DFT (PBEsol) run on ordered Sn₀.₂₅Ge₀.₇₅Te (space group C2/m), -0.8% strain applied along the [001] axis finished: energy relative to the unstrained cell = 0.434 meV/atom, uniaxial stress, positive in tension = -0.601 GPa
DFT (PBE) run on h-tungstic oxide (space group P6/mmm), -0.5% strain applied along the [11-20] axis finished: energy relative to the unstrained cell = 0.492 meV/atom, uniaxial stress, positive in tension = -1.769 GPa
DFT (LDA) run on AlPO₄ (aluminum orthophosphate) (space group I-4), -1.5% (001) biaxial strain finished: energy relative to the unstrained cell = 0.565 meV/atom, mean in-plane stress, positive in tension = -0.421 GPa
DFT (r2SCAN) run on TiGeSiO6 (space group P2), -1% uniaxial strain along [010] finished: energy relative to the unstrained cell = 0.366 meV/atom, uniaxial stress, positive in tension = -0.623 GPa
DFT (PBEsol) run on Ge3Si2 (space group R-3m), +2.4% biaxial strain in the (0001) plane finished: energy relative to the unstrained cell = 13.63 meV/atom, mean in-plane stress, positive in tension = 4.132 GPa
MACE-MPA-0 (machine-learned potential) run on BeSeTeZn (space group P3m1), +1.5% (0001) biaxial strain finished: energy relative to the unstrained cell = 3.781 meV/atom, mean in-plane stress, positive in tension = 1.710 GPa
EAM (force field) run on AlCu₂Ni (space group Cmmm), +3% (010) biaxial strain (remark: doubtful: it relaxed to a cell whose proportions differ from the given one's by over 8%) finished: energy relative to the unstrained cell = 2.879 meV/atom, mean in-plane stress, positive in tension = 1.043 GPa
MACE-MPA-0 (machine-learned potential) run on ordered Sn₀.₂₅Ge₀.₂₅Si₀.₅O₂ (space group Cmmm), +1.6% (001) biaxial strain, out-of-plane dimension fixed finished: energy relative to the unstrained cell = 6.951 meV/atom, mean in-plane stress, positive in tension = 6.912 GPa
DFT (r2SCAN) run on inverse spinel MgGa2O4 (space group Imma), -2.4% uniaxial strain along [010] finished: energy relative to the unstrained cell = 5.314 meV/atom, uniaxial stress, positive in tension = -7.093 GPa
CHGNet 0.3.0 (machine-learned potential) run on ordered Si₀.₅Ge₀.₂₅Sn₀.₂₅ (space group R3m), -1.5% strain applied along the [11-20] axis (remark: doubtful: it relaxed to a cell whose proportions differ from the given one's by over 8%) finished: energy relative to the unstrained cell = 0.396 meV/atom, uniaxial stress, positive in tension = -0.246 GPa
rev-vdW-DF2 run on MoSeTe (space group P-6m2), -2% (0001) biaxial strain (remark: doubtful) finished: energy relative to the unstrained cell = 10.96 meV/atom
bond-order (force field) run on ordered CdSe₀.₄Te₀.₆ (space group R3m), [1-100]–[11-20] shear strain: +1.12% finished: energy relative to the unstrained cell = 0.229 meV/atom, shear stress = 0.220 GPa